Simulation summary

Q: What does r2SCAN ΔSCF on r2SCAN+rVV10 geometries give for an N atom (bonded to 2 C and Hf) of intact adsorbed HfCp(NMe2)3 on amorphous HfO2 with 6.7 F per nm² (coverage 0.84 per nm²) (remark: its lab check passed, but had no case like this; one small patch, and a learned potential made the glass; the surface is metastable, as it has a lower form)?
A: The EB(N 1s) (adsorbate-free surface E_vac = 0, calibrated to one experimental line) is 403.69 eV.